formula & symmetry & system & method & outward shift δz of outer In atoms with respect to mid-slab [Å] \\
\hline
(001)-oriented LaIrIn$_{2}$ surface & Cmcm & top layer In, then LaIr & r²SCAN & -0.12 \\